Simulation summary

TlGaTeS (Fmmm) by r2SCAN → energy of formation -0.57 eV per atom